Calculated properties

## hexagonal tantalum diboride in P6_3/mmc, no. 194
DFT (PBEsol) results
formation energy per atom: -0.71 eV atom⁻¹
lab value: TaB2 (hexagonal, P6/mmm): formation enthalpy -209.3 kJ/mol, or -0.7231 eV/atom

## rhombohedral GaInNAs in R3m, no. 160
MS2 results
formation energy per atom: 0.21 eV atom⁻¹

## Zn2SSe in P3m1
PBE+D3 results
formation energy per atom: -0.78 eV atom⁻¹

## rhombohedral ZrSi3C2Ge2 in R3m, no. 160
DFT (PBEsol) results
formation energy per atom: 0.09 eV atom⁻¹

## monoclinic V3TiO8 in P2/m, no. 10
revTPSS results
remark: doubtful: it includes the strain energy of another functional's geometry
formation energy per atom: -2.46 eV atom⁻¹

## CrNb3S6 in P6322, spins ferromagnetic
DFT (PBE) results
remark: doubtful: it includes the strain energy of another functional's geometry
formation energy per atom: -1.19 eV atom⁻¹

## Hf2GaAl in Cmmm
PET-OMAD-S (machine-learned potential) results
formation energy per atom: -0.42 eV atom⁻¹

## orthorhombic NiPdGe in Amm2, no. 38
r2SCAN meta-GGA results
formation energy per atom: -0.38 eV atom⁻¹

## monoclinic BiPTa2O4Te4 in Cm, no. 8
LAK results
remark: doubtful: it includes the strain energy of another functional's geometry
formation energy per atom: -1.21 eV atom⁻¹

## monoclinic ordered ZnS0.25Se0.75 in Cm, no. 8
PBE+D3 results
remark: doubtful: it includes the strain energy of another functional's geometry
formation energy per atom: -0.73 eV atom⁻¹

## NiZnS2 in C2/m
DFT (PBEsol) results
formation energy per atom: -0.40 eV atom⁻¹

## rhombohedral ScBiSe2Te in R3m, no. 160
PET-MAD-S 1.6+D3(BJ) (machine-learned potential) results
formation energy per atom: -1.03 eV atom⁻¹